DFT results

Task: estimate the r2SCAN on r2SCAN+rVV10 geometries result for a C atom (in C3H9O4Si; bonded to 3 H and Si) of the adsorbed product of the step O-SiHMe(OEt)* + O3 → O-SiMe(OEt)(OOOH)* (earlier: SiHMe(OEt)2 binds at O-H and loses OEt as EtOH) on (101) face of alpha-cristobalite SiO2 carrying 4.9 hydroxyls per square nanometre as single silanols (adsorbate coverage of 0.61 per nm²) (remark: the product may have lower forms).
Answer: net Bader charge of the carbon atom in the ground state -0.78 e, final-state partial charge on C from Bader analysis, including the charge of the core hole -1.41 e and screening electrons gained by the adsorbate with the core hole (Bader count, which overstates charge transfer) 0.09

Q: What does r2SCAN on r2SCAN+rVV10 geometries give for a C atom (bonded to H and 2 O) of intact adsorbed HCOOH on clean, dimerized Si0.5Ge0.5(100) with p(2x2) dimer buckling (adsorbate coverage of 0.82 per nm²) (remark: one random arrangement of the alloy)?
A: The net Bader charge of the carbon atom in the ground state is 1.62 e.

Task: estimate the r2SCAN on r2SCAN+rVV10 geometries result for a C atom (in C9H15Pt; bonded to 3 H and Pt; 5.8 Å above the adsorbate-free surface's top heavy atom; one of 2 alike) of the adsorbed product of the step Pt(MeCp)Me3 → C9H15Pt* + H* (Pt(MeCp)Me3 dissociates at a C-H bond of the ring's methyl) on pristine Pt(111) (adsorbate coverage of 0.94 per nm²) (remark: the program warned about the relaxation's electronic state; the product may have lower forms; a charge-transfer final state, so the main line may lie higher).
Answer: final-state partial charge on C from Bader analysis, including the charge of the core hole -1.05 e and screening electrons gained by the adsorbate with the core hole (Bader count, which overstates charge transfer) 0.84

Task: estimate the r2SCAN on r2SCAN+rVV10 geometries result for a C atom (bonded to 2 O and C) of intact adsorbed acetic acid on AlN (0001) face with adsorbed fluorine (F/top-layer Al atomic ratio = 0.75) (adsorbate coverage of 1.00 per nm²) (remark: the slab has an unscreened polarization field; a bond of the surface opens; less sure, as electrons probably drifted into a level that the hole pulls down).
Answer: final-state partial charge on C from Bader analysis, including the charge of the core hole 0.50 e and screening electrons gained by the adsorbate with the core hole (Bader count, which overstates charge transfer) 0.41

Task: estimate the r2SCAN on r2SCAN+rVV10 geometries result for a C atom (in a molecule with no bond to the surface; bonded to H, O and C) of intact adsorbed benzaldehyde on H/Ru(0001) (1 ML, fcc hollow) (adsorbate coverage of 0.99 per nm²).
Answer: net Bader charge of the carbon atom in the ground state 1.00 e

Task: estimate the r2SCAN on r2SCAN+rVV10 geometries result for a C atom (bonded to 3 H and Si; one of 3 alike) of intact adsorbed SiMe3(NMe2) on amorphous Ta2O5 with 4.7 OH groups/nm² (adsorbate coverage of 0.79 per nm²) (remark: one small patch, and a learned potential made the glass; the surface is metastable, as it has a lower form; at best metastable, as a reacted form is lower).
Answer: net Bader charge of the carbon atom in the ground state -0.69 e, final-state partial charge on C from Bader analysis, including the charge of the core hole -1.38 e, screening electrons gained by the adsorbate with the core hole (Bader count, which overstates charge transfer) 0.10 and peak-to-peak variation of the initial-state carbon 1s shift among like atoms 0.31 eV

Task: estimate the r2SCAN on r2SCAN+rVV10 geometries result for a C atom (in C12H33N4Zr; bonded to 2 H, N and C; one of 4 alike) of reacted Zr(NEtMe)4 (turned into C12H33N4Zr (with H from the slab, on O)) on amorphous Al2O3 with 7.2 OH groups/nm² (adsorbate coverage of 0.45 per nm²) (remark: one small patch, and a learned potential made the glass; the surface is metastable, as it has a lower form; other products may be lower).
Answer: net Bader charge of the carbon atom in the ground state 0.46 e, final-state partial charge on C from Bader analysis, including the charge of the core hole -0.70 e, screening electrons gained by the adsorbate with the core hole (Bader count, which overstates charge transfer) 0.06 and peak-to-peak variation of the initial-state carbon 1s shift among like atoms 0.47 eV

Q: What does DFT (r2SCAN) give for a Be substitutional on Si paired with interstitial H in 4H-silicon carbide (4H, q = -1, Si site (4 × C at 1.89–1.90 Å))?
A: The C Bader charge (one atom, 1.9 Å from the defect center) is -2.00 e, the average net Bader charge of 3 carbon atoms at a distance of 2.0 Å from the defect centre is -2.77 e, the average net Bader charge of 3 silicon atoms at a distance of 2.9 Å from the defect centre is 2.75 e, the Si Bader charge (one atom, 3.0 Å from the defect center) is 2.73 e, the average net Bader charge of 3 silicon atoms at a distance of 3.1 Å from the defect centre is 2.72 e and the average net Bader charge of 3 silicon atoms at a distance of 3.3 Å from the defect centre is 2.74 e.

Task: estimate the r2SCAN on r2SCAN+rVV10 geometries result for a C atom (bonded to 3 H and Al) of intact adsorbed AlMeCl2 on Si(100)-2×1 surface saturated with H–Si–Si–OH dimers, all oriented the same way within a row (adsorbate coverage of 0.85 per nm²) (remark: the surface is metastable, as it has a lower form).
Answer: net Bader charge of the carbon atom in the ground state -0.70 e, final-state partial charge on C from Bader analysis, including the charge of the core hole -1.39 e and screening electrons gained by the adsorbate with the core hole (Bader count, which overstates charge transfer) 0.08

Task: estimate the r2SCAN on r2SCAN+rVV10 geometries result for a C atom (bonded to O and W, and to O of the surface) of intact adsorbed W(CO)6 on clean m-ZrO2(-111) (adsorbate coverage of 0.75 per nm²) (remark: less sure, as electrons probably drifted into a level that the hole pulls down).
Answer: final-state partial charge on C from Bader analysis, including the charge of the core hole 0.38 e and screening electrons gained by the adsorbate with the core hole (Bader count, which overstates charge transfer) 0.71

Task: estimate the r2SCAN on r2SCAN+rVV10 geometries result for a C atom (in a molecule with no bond to the surface; bonded to 3 C and Ru; one of 2 alike) of intact adsorbed Ru(EtCp)2 on amorphous Si3N4 with NH2 and NH surface densities of 4.3 and 4.3 nm⁻², respectively (adsorbate coverage of 0.86 per nm²) (remark: one small patch, and a learned potential made the glass; the surface is metastable, as it has a lower form).
Answer: net Bader charge of the carbon atom in the ground state -0.06 e, final-state partial charge on C from Bader analysis, including the charge of the core hole -1.19 e, screening electrons gained by the adsorbate with the core hole (Bader count, which overstates charge transfer) 0.06 and peak-to-peak variation of the initial-state carbon 1s shift among like atoms 0.06 eV

Task: estimate the r2SCAN on r2SCAN+rVV10 geometries result for a C atom (in C5CrO5; bonded to O and Cr; C-O 1.15 Å, C-Cr 1.84 Å) of the adsorbed product of the step Cr(CO)6 → Cr(CO)5* + CO on hydroxylated monoclinic HfO2(-111), with 2.3 terminal OH and 2.3 bridging OH per nm² (coverage 0.76 per nm²) (remark: the product may have lower forms; less sure, as electrons probably drifted into a level that the hole pulls down).
Answer: final-state partial charge on C from Bader analysis, including the charge of the core hole 0.32 e and screening electrons gained by the adsorbate with the core hole (Bader count, which overstates charge transfer) 0.16